Computed values

[mBEEF] TiAlMo12 (space group P2/m) (remark: doubtful: it includes the strain energy of another functional's geometry): TiMo6–AlMo6 mixing energy (R-3m endmembers as reference) = 1.723 meV/atom